Calculated properties

Ni2GeSi (Pmn21), -2% biaxial strain in the (010) plane by PBE -> lattice constant a 3.335 Å, lattice constant b 5.448 Å, lattice constant c 5.617 Å, density 7.097 g/cm³, mean distance to the nearest neighbour 2.321 Å, shortest distance from Ge to its first shell of neighbours 2.369 Å
HfTi₃O₈ (C222), uniaxial strain ε = -1.2% along [010] by LDA -> lattice constant a 5.378 Å, lattice constant b 9.637 Å, lattice constant c 5.385 Å, density 5.355 g/cm³, mean distance to the nearest neighbour 1.925 Å, shortest distance from Ti to its first shell of neighbours 1.899 Å